Simulation summary

[r²SCAN+rVV10] α-cristobalite SiO₂(101) surface with 4.9 single silanol groups per nm², band of the O-H stretch of hydrogen-bonded OH bonded to Hf and Si (one mode per cell) at the reacting site before the step O-HfCl3* + HCOOH → O-HfCl2(O2CH)* + HCl (earlier: HfCl4 binds at O-H and loses Cl as HCl), 1.6 nm² surface cell: average length of the stretching bonds = 0.978 Å, Cartesian harmonic force constant k coupling the two atoms along their bond = 42.9 eV/Å², dHB(H···O) = 2.15 Å